DFT results

tetragonal SrTiO3, Lu_Ti defect, 1 in 8 by OFR2 (remark: doubtful: it includes the strain energy of another functional's geometry) → substitutional energy 2.53 eV
Hf4Ru7Ge6 (Im-3m, No. 229), Y_Hf defect, 1 in 8 by DFT (r2SCAN) → substitutional energy -0.01 eV
CoPt7 (Fm-3m, No. 225), Cu_Co defect, 1 in 4 by hybrid DFT (HSE06) (remark: doubtful: it includes the strain energy of another functional's geometry) → substitutional energy 0.99 eV
Mg3RhPd2Ga3 (P-62m, No. 189), In_Mg defect, 1 in 9 by DFT-PBEsol → substitutional energy 0.39 eV
Sn6GeSi9 (Cm), P substituting for Si (site 8 of 9), 1 in 27 by DFT (r2SCAN) → substitutional energy 0.42 eV
SnGe2As4 (P-42m, No. 111), Ga_Ge defect, 1 in 8 by DFT-PBEsol (remark: doubtful) → substitutional energy -0.02 eV
Ba2InGa3Ge4 (P-4m2, No. 115), Cd_In defect, 1 in 4 by PET-MAD-S 1.6 (machine-learned potential) → substitutional energy -0.22 eV
In3Ga2AlAs6 (Pmm2, No. 25), Zn_Ga defect, 1 in 4 by r2SCAN+SOC (remark: doubtful) → substitutional energy 0.71 eV
Mo2ReS5Te (Cm, No. 8), Bi_Te defect, 1 in 4 by rVV10 → substitutional energy 0.04 eV
Sc3Ir2Ga3 (P31m), Lu substituting for Sc, 1 in 9 by DFT-PBEsol → substitutional energy 0.19 eV
SrRh4P3 (P4/mmm), Se substituting for P (4-fold site), 1 in 12 by hybrid DFT (HSE06) → substitutional energy 0.66 eV
Ru4RhAl5 (P4/mmm, No. 123), Fe_Ru defect (site 1 of 2), 1 in 16 by DFT-PBEsol → substitutional energy 0.68 eV
LaPd4Al (Cmmm, No. 65), Sc_La defect, 1 in 6 by r2SCAN+SOC (remark: doubtful: it includes the strain energy of another functional's geometry) → substitutional energy 1.09 eV
Ru2RhCo3Al6 (P1, No. 1), Ga_Co defect (site 1 of 3), 1 in 9 by DFT (r2SCAN) (remark: doubtful: the cells may be in different spin or electronic states, so their differences needn't come from the stated change) → substitutional energy 0.90 eV
Ba2RuZnN (P4/mmm, No. 123), O_N defect, 1 in 6 by hybrid DFT (HSE06) → substitutional energy -2.47 eV
Ta2TiC3 (P-3m1), Si substituting for C (site 4 of 4), 1 in 24 by SevenNet-0 (machine-learned potential) → substitutional energy 2.83 eV
Nb3Ir (Pm-3n), Al substituting for Nb, 1 in 24 by DFT (r2SCAN) → substitutional energy -0.17 eV
TiWRu3Co3 (P-4m2, No. 115), Mg_Ti defect, 1 in 4 by DFT (r2SCAN) → substitutional energy 2.19 eV
L12 Fe3Pt (Pm-3m), Au substituting for Fe, 1 in 24 by SevenNet-0 (machine-learned potential) → substitutional energy 1.61 eV
PdAu (C2/m, No. 12), Zn_Au defect, 1 in 18 by MS-B86bl (remark: doubtful: it includes the strain energy of another functional's geometry) → substitutional energy -1.09 eV
La2ZrO5 (Cmcm, No. 63), Ca_La defect, 1 in 8 by PET-OMat-S+D3(BJ) (machine-learned potential) → substitutional energy 2.90 eV
Zn6S3SeTe2 (P1, No. 1), Cl_S defect (site 1 of 3), 1 in 6 by DFT-PBEsol → substitutional energy 1.24 eV
MoOBr4 (I4), N substituting for O, 1 in 5 by DFT (r2SCAN) (remark: doubtful: it includes the strain energy of another functional's geometry) → substitutional energy 3.75 eV
HfZrAg (I4mm, No. 107), Ti_Zr defect, 1 in 9 by DFT-PBEsol → substitutional energy 0.27 eV